DFT results

PBEsol ΔSCF on r2SCAN geometries predicts that a Hf atom (bonded to 8 O at 2.07 to 2.42 Å; 3.3 Å into the amorphous HfO2 from the electrode's outer plane) in a stack of TiN(001)/a-HfO₂/TiN(001) stack with 5.2 extra O atoms per nm² (remark: atoms' shifts narrowly missed their lab check; one small model of the interface; the stack has a lower, rebuilt form; the oxide's binding energies are probably too high) has a difference of the Hf 4f binding energy from that of gaseous HfF4 (the solid's counted from the Fermi level, and the gas's from the vacuum level) of -8.22 eV.